Calculated properties

Formula  Symmetry  System  Theory  Remark  Result
carbon at a coherent Σ3 (111)[1-10] twin boundary in face-centered cubic iridium  -  interstitial impurity, 5.21 impurity atoms per nm²  LAK + Landauer transport  the same calculation in r2SCAN missed its lab check on pure metals' clean boundaries; the solute hardly binds there; the solute's site lies off the boundary plane; may not be converged  specific resistance added to the clean boundary's 0.18 fΩ m²; specific resistance 0.279 fΩ m²; mean electron reflection probability 34.2 %; Landauer conductance per area 1.223 ×10¹⁵ S/m²
ordered Hf0.5Zr0.5O2  No. 7  W–Al defect pair (W_Hf–Al_Hf), polar orthorhombic phase, Hf and Zr in alternate (001) planes, charge -2, spin 3/2, about C1 symmetry, nucleus: O with 2 Zr at 2.01 to 2.14 Å and 1 W at 2.07 Å, 2.07 Å from the atom with the most spin  DD-PBE0 on HSE06 geometries  -  isotropic ¹⁷O hyperfine coupling a -2.72 MHz; axial ¹⁷O hyperfine coupling b (A∥ = a + 2b) 1.91 MHz; net spin on the atom (in its Voronoi cell) 0.106 electrons
amorphous oxide of Ga and Zn in the atomic ratio 2:1  -  Ga atom (bonded to 4 O; 3.27 Å from the defect) at an O vacancy (charge +2; the missing O was bonded to 3 Ga; nearest metals Ga at 1.7 Å, Ga at 1.9 Å, Ga at 2.5 Å, Ga at 3.3 Å and Zn at 3.3 Å)  r2SCAN  such values missed their lab check; a learned potential made the glass; includes a lasting rearrangement of the glass  quadrupole coupling C_Q of ⁷¹Ga 20.6 MHz; field-gradient asymmetry η 0.39
bare GaN(10-10)  -  Ga atom (in CH3Ga; bonded to C, and to 2 N and Ga of the surface) of reacted GaMe3 (split into CH3Ga (on Ga and N) and 2 × CH3 (on Ga)), coverage 1.01 per nm²  HSE06 ΔSCF on r2SCAN+rVV10 geometries  its lab check passed, but had no case like this; other products may be lower  core-level Ga 2p3/2 binding-energy shift (relative to the substrate's own line) 1.64 eV
HF dissociation (HF* → F* + H*) on Al/Ir-terminated IrAl(110) carrying 11.7 preadsorbed F per square nanometre  -  A = 1.02 nm²  harmonic transition-state theory on optB88-vdW//rev-vdW-DF2  the same calculation in rev-vdW-DF2 missed its lab check on clean surfaces' barriers; the surface itself rearranges; the layer rearranges into a lower form than its reference; the layer has a lower arrangement that the search missed; counts from the reactant's rearranged layer; the top may be too high, as its layer is in a higher form than the reactant's; may include a further rebuilding of the surface  log10 of the forward rate constant in s⁻¹ (200 °C) 6.5; log10 of the forward rate constant in s⁻¹ (300 °C) 7.7; log10 of the forward rate constant in s⁻¹ (400 °C) 8.6
amorphous In-Zn oxide (In:Zn = 1:2)  -  In atom (bonded to 6 O; 3.34 Å from the defect) at an O vacancy with two H 4.1 and 4.2 Å away (charge 0; as two H on metals; the missing O was bonded to 4 In; the metals nearest to the vacant site are In at 2.3 Å, In at 2.6 Å, In at 2.6 Å, In at 2.8 Å and Zn at 3.0 Å)  r2SCAN  not checked against measurements; a learned potential made the glass; with the core hole its sign may differ  initial-state In 1s binding-energy shift (relative to its element's mean in the defect-free film) -0.01 eV; initial-state In 1s binding-energy shift (relative to the same atom without the defect) -0.04 eV
the transition state of the gas-phase abstraction Cu(Me-amd) + O → Cu(CH3NC(CH3)NCH2) + OH  -  triplet path; Me-amd: N,N'-dimethylacetamidinate  ωB97X-D3(BJ)  -  magnitude of the imaginary frequency 1806 cm-1; Cu-O distance (additional bond between the two reactants) 1.80 Å; Cu-O Mayer bond order (additional bond between the two reactants) 0.96; total Hirshfeld charge on the first reactant's atoms 0.43 e; net spin population on the first reactant's atoms 1.28
Aurivillius-phase Ta2Bi2SrO9  No. 36  Ir substitutional on Ta  G0W0 from r2SCAN + r2SCAN relaxation energies  spin-orbit coupling matters here, and is left out; less sure for a partly filled d or f shell; the host's gap is unsure; not converged with the cell's size; not checked against measurements  transition level above valence band (-1/-2) 2.47 eV
glassy InGaZnO4  -  Ga atom (bonded to 6 O; to 5 O without the defect; 3.49 Å from the defect) at an O vacancy with one H 3.5 Å away (charge -1; as H on metal; the missing O was bonded to 3 In and 1 Zn; the metals nearest to the vacant site are Zn at 1.5 Å, Zn at 1.7 Å, Zn at 1.8 Å, Zn at 2.4 Å and Zn at 3.2 Å)  HSE06 on r2SCAN geometries  such values missed their lab check; a learned potential made the glass; metals trap two of the electrons, and in HSE06 such forms are almost never as stable as charge +1; includes a lasting rearrangement of the glass  quadrupole coupling C_Q of ⁷¹Ga 15.0 MHz
Br-covered Al(100) at a coverage of 0.8 Br atoms/nm², starting from the clean surface  -  cell area 1.27 nm²  RPBE//r2SCAN+rVV10  r2SCAN+rVV10 missed its lab check on level shifts  work function 4.29 eV; change in work function from the unmodified surface 0.05 eV
Ru(chd)(CO)3 adsorbed on Ru(10-15) precovered with 1.2 chd per nm²  -  1.69 nm² cell, chd: 1,3-cyclohexadiene  RPBE//rev-vdW-DF2  the same calculation in rev-vdW-DF2 missed its lab check on clean surfaces; an adsorbed state may be short-lived; it may split as it lands  change in adsorption energy from the clean surface (positive if weaker) 1.00 eV
amorphous oxide of In and Ga in the atomic ratio 1:2  -  O atom (bonded to 1 In and 2 Ga; 2.53 Å from the defect) at an O vacancy holding one H (charge -1; as H on metal; the missing O was bonded to 1 In and 2 Ga; nearest metals Ga at 1.7 Å, Ga at 1.9 Å, In at 2.2 Å, In at 3.2 Å and Ga at 3.5 Å)  HSE06 on r2SCAN geometries  such values missed their lab check; a learned potential made the glass; the structure isn't a minimum in HSE06; metals trap two of the electrons, and in HSE06 such forms are almost never as stable as charge +1  quadrupole coupling C_Q of ¹⁷O 6.41 MHz
monoclinic HfO2  -  vacancy–Ca defect pair (V_O–Ca_Hf), O site, CN = 3 (Hf), d_avg = 2.08 Å, M = 0 μB (q = 0), 1 μB (q = -1), metastable at q = -1  DD-r2SCAN  such values missed their lab check  vertical emission energy if radiative (electron capture at charge 0) 0.40 eV; vertical photoionization energy (electron release from charge -1) 3.19 eV
Sn diffusion along the coincidence interface of Cu(111) with Ti(0001)  -  matched at 4:3 surface cells, rotated by 30°, Ti strained by -0.6% and -0.6%  PBEsol  the same calculation in r2SCAN missed its lab check; an idealized interface  energy of the substitutional Sn above the most stable state of Sn there 0.00 eV; energy of the pair of substitutional Sn and a vacancy on Cu sites above the most stable state of Sn there 0.32 eV
vacancy-compensated HfO2:La (space group P42/nmc, 6.25 at.% La on a cation basis, 1.56% of O sites empty, dopants successively filling neighboring cation planes ⊥ b of the polar phase)  -  no applied stress or strain, modeled with a Hf30La2O63 cell  HSE06 on r2SCAN+rVV10 geometries  not checked against measurements; the tetragonal cell is distorted, and is tetragonal only on average  highest filled level relative to the polar Pca21 phase's (aligned at the anions) 0.05 eV; lowest empty level relative to the polar Pca21 phase's (aligned at the anions) 0.74 eV
diamond cubic Si  -  Sb–Au defect pair (Sb_Si–Au_Si), charge -1, spin 1/2, about Cs symmetry, nucleus: Au with 3 Si at 2.35 to 2.37 Å and 1 Sb at 2.64 Å, part of the defect and with the most spin  HSE06  transition-metal guests' couplings missed their lab check; the orbital term is left out, and may be large  isotropic ¹⁹⁷Au hyperfine coupling a -41.5 MHz; axial ¹⁹⁷Au hyperfine coupling b (A∥ = a + 2b) 20.4 MHz
amorphous oxide of In and Ga in the atomic ratio 2:1  -  In atom (bonded to 6 O; 3.92 Å from the defect) at interstitial H (charge -1; as H on metal; nearest metals In at 1.8 Å, Ga at 2.5 Å, Ga at 2.8 Å, Ga at 2.9 Å and Ga at 3.0 Å)  r2SCAN  such values missed their lab check, which had only other elements; a learned potential made the glass; usually not the lowest form at this charge; includes a lasting rearrangement of the glass  quadrupole coupling C_Q of ¹¹⁵In -185 MHz; field-gradient asymmetry η 0.76
amorphous Ga-Zn oxide (Ga:Zn = 5:1)  -  Ga atom (with a share of the trapped electrons; neighbours O at 1.87, 1.88 and 1.90 Å; nearest metal Ga at 2.46 Å; 1.63 Å from the defect) at an O vacancy (charge 0; the missing O was bonded to 3 Ga; nearest metals Ga at 1.5 Å, Ga at 1.6 Å, Ga at 2.1 Å, Ga at 3.6 Å and Ga at 3.7 Å)  HSE06 ΔSCF on r2SCAN geometries  not checked against measurements; a learned potential made the glass  core-level Ga 2p binding-energy shift (relative to its element's mean in the defect-free film) -0.35 eV
the reaction SiH3CH3* → CH3* + SiH3* on Si-terminated CoSi2(111) precovered with 5.4 CH3 per nm²  -  1.12 nm² cell  harmonic transition-state theory on optB88-vdW//rev-vdW-DF2  the same calculation in rev-vdW-DF2 missed its lab check on clean surfaces' barriers; the surface itself rearranges  log10 of the forward rate constant in s⁻¹ (200 °C) -8.4; log10 of the forward rate constant in s⁻¹ (300 °C) -5.0; log10 of the forward rate constant in s⁻¹ (400 °C) -2.6; log10 of the reaction probability per collision from the gas (300 °C, if the layer doesn't block it) -16.2
outward diffusion of O at the stepped Rh(211) surface  -  the most weakly bound atom of an adsorbed layer of 5.6 O atoms/nm² (4 per cell), with the others left on the surface, from its most stable site up to 2.15 Å deep to that on the surface  BEEF-vdW + harmonic transition-state theory on rescaled rev-vdW-DF2 geometries and vibrations  not checked against measurements  log10 of the rate constant in s⁻¹ (200 °C) 9.2; log10 of the rate constant in s⁻¹ (300 °C) 9.9; log10 of the rate constant in s⁻¹ (400 °C) 10.4
rutile SnO2  No. 136  Ni substitutional on Sn, lowest-energy structure taken separately for each charge  HSE06  the spin is unsure; the supercell may bias an open shell's anisotropy; not checked against measurements  slope of the formation energy with tensile biaxial strain in the (001) plane (charge -1, Fermi level at the valence band top) 58 meV/%; slope of the formation energy with tensile strain under uniaxial stress along [100] (charge -1, Fermi level at the valence band top) 12 meV/%
polar orthorhombic (Pca21) HfO2 with Y on 12.5% of the cation sites and W on 6.25% of the cation sites  -  stress-free, one quasi-random Hf26Y4W2O64 cell  HSE06  not checked against measurements  Hill bulk modulus 182 GPa; Hill shear modulus 99 GPa
glassy Ga2O3  -  O atom (bonded to 3 Ga; 2.73 Å from the defect) at interstitial H (charge -1; as a hydroxyl; nearest metals Ga at 2.4 Å, Ga at 2.4 Å, Ga at 2.6 Å, Ga at 2.6 Å and Ga at 2.6 Å)  HSE06 on r2SCAN geometries  such values missed their lab check; a learned potential made the glass; metals trap two of the electrons; includes a lasting rearrangement of the glass  quadrupole coupling C_Q of ¹⁷O 5.91 MHz
AlN(10-10) with all Al on-top sites singly occupied by OH and all N on-top sites by H  -  band of the symmetric C-H stretch of CH3 bonded to N (5 modes per cell) at the reacting site after the step O-H* + Hf(NMe2)4 → O-Hf(NMe2)3* + HNMe2, simulation cell of 0.9 nm²  r2SCAN+rVV10  noisy force constants; the product may have lower forms  harmonic wavenumber (intensity-weighted mean) 2906 cm-1; anharmonic wavenumber (Morse estimate) 2771 cm-1; harmonic wavenumber with D in place of H 2089 cm-1
α-Al2O3(0001) surface without adsorbates  -  band of the Mo-O stretch of O bonded to two Al and Mo (mixed with the skeletal bend at Al bonded to six O; one mode per cell) at the reacting site after the step MoF6 → MoF5* + F*, simulation cell of 1.4 nm²  r2SCAN+rVV10  such values missed their lab check in r2SCAN+rVV10; the product may have lower forms  harmonic wavenumber 804 cm-1
NH2/NH-terminated β-Si3N4(0001) (6.0 NH2/nm², 6.0 NH/nm²)  -  etch step (*N)2(*NH)Si(SH) + HF(g) → (*N)2(*NH)SiF + H2S(g) (HF replacing SH), in-plane cell area of 1.50 nm²  HSE06-D3(BJ)//r2SCAN+rVV10  r2SCAN+rVV10 missed its lab check on barriers  activation barrier (from the adsorbed state) 2.20 eV
the gas-phase protolysis Pt(CH3)2(CO)2 + HBr → Pt(CH3)Br(CO)2 + CH4  -  -  ωB97M-V//ωB97X-D3(BJ)  this method missed its lab check on activation energies  activation enthalpy at 298 K (from separated reactants, singlet path) 69.0 kJ/mol
TiN(111), with a full layer of NH in the places of the next N  -  reaction N-TiF3* + NH3 → N-TiF2(NH2)* + HF (co-reactant's ligand exchange; following N-H* + TiF4 → N-TiF3* + HF; the grafted Ti is bonded to one N of the surface), 0.93 nm² cell  r2SCAN+rVV10  -  zero-point correction to the activation barrier (from the adsorbed state) -0.11 eV; zero-point correction to the transition-state energy (relative to the separated reactants) 0.01 eV; zero-point correction to the adsorption energy before reaction 0.12 eV; zero-point correction to the reaction energy (from the separated reactants to the separated products) -0.06 eV
gas-phase abstraction Ru(EtCp)(dmpd) + F → Ru(CH3C(CH2)CHC(CH2)CH2)(EtCp) + HF  -  dmpd: 2,4-dimethylpentadienyl  PW6B95-D3(BJ)//ωB97X-D3(BJ)  the same calculation in ωB97M-V missed its lab check on transition metals' reaction enthalpies  reaction enthalpy at 298 K -159.6 kJ/mol
outward diffusion of H at the Si-terminated ZrSi2(021) surface  -  axes c < a < b, the most weakly bound atom of an adsorbed layer of 9.8 H atoms/nm² (6 per cell), with the others left on the surface, from its most stable site 2.58 to 5.16 Å deep to that up to 2.58 Å deep, no tunneling  RPBE + harmonic transition-state theory on rescaled rev-vdW-DF2 geometries and vibrations  not checked against measurements  log10 of the rate constant in s⁻¹ (200 °C) 10.8; log10 of the rate constant in s⁻¹ (300 °C) 11.2; log10 of the rate constant in s⁻¹ (400 °C) 11.5
CuAu-I ordered In0.5Ga0.5As  No. 115  vacancy–Sn defect pair (V_As–Sn_In), In and Ga in alternate (001) planes (the real alloy is mostly random), charge 0, atom: In with 3 As at 2.71 to 2.93 Å, 1 Ga at 2.90 Å and 1 Sn at 3.23 Å, 1.8 Å from the defect  r2SCAN ΔSCF  such values missed their lab check, which had only other elements; one k-point can split like atoms by about 0.3 eV  core-level In 3d binding-energy shift (relative to the perfect crystal) -0.10 eV; initial-state part of the In 3d shift (relative to the perfect crystal) 0.04 eV; final-state (screening) part of the In 3d shift (relative to the perfect crystal) -0.14 eV
adsorbate-free Co(0001) surface  -  ordered monolayer of the carboxylic acid C7HF5O2 (R-COOH → RCOO* + ½ H2, R = pentafluorophenyl), packing density 3.17 molecules/nm², 2 per supercell  rev-vdW-DF2  -  mean number of bonds to the surface 2 per molecule; mean bond length from the molecule's O to the surface's Co 1.96 Å